We ran r2SCAN meta-GGA on TlAgCd2O4 (P4/mmm) and found that its ΔHf is -0.82 eV per atom.
We ran r2SCAN+rVV10 on PtSnO4 (Pmma) (treated as non-magnetic) and found that its ΔHf is -1.28 eV per atom.
When HfIrSi (Pnma) is calculated with revTPSS, the ΔHf is -1.16 eV per atom.
When Mn2ZnAl (I4/mmm) is calculated with r2SCAN meta-GGA, the ΔHf is -0.18 eV per atom.
When Li2AgAsS4 (I-4) is calculated with r2SCAN meta-GGA, the ΔHf is -0.68 eV per atom.
We ran r2SCAN meta-GGA on ZnW2O5 (R3m) and found that its ΔHf is -1.97 eV per atom.
When Rb12GaGe4TaS18 (Cm) is calculated with r2SCAN+rVV10, the ΔHf is -1.18 eV per atom.
We ran r2SCAN meta-GGA on Sr3Al5P (Amm2) and found that its ΔHf is -0.50 eV per atom.
We ran r2SCAN meta-GGA on Zr2SiN4 (P2_12_12_1) and found that its ΔHf is -1.60 eV per atom.
When Na4WO5 (P-1) is calculated with r2SCAN meta-GGA, the ΔHf is -2.17 eV per atom.
When MgNiAl5 (P4/mmm) is calculated with r2SCAN meta-GGA, the ΔHf is -0.19 eV per atom.
We ran r2SCAN+rVV10 on La2FeRhTe6 (Pmn2_1) and found that its ΔHf is -1.04 eV per atom.
We ran r2SCAN+U on CuAuCrO5 (I4/mmm) and found that its ΔHf is -0.83 eV per atom.
We ran r2SCAN+rVV10 on TiO2(CO2)2 (P-1) and found that its ΔHf is -2.00 eV per atom.
When Ca3LaGaSb4 (Cmcm) is calculated with r2SCAN meta-GGA, the ΔHf is -1.08 eV per atom.
We ran r2SCAN meta-GGA on K4CdAsP (Cm) and found that its ΔHf is -0.45 eV per atom.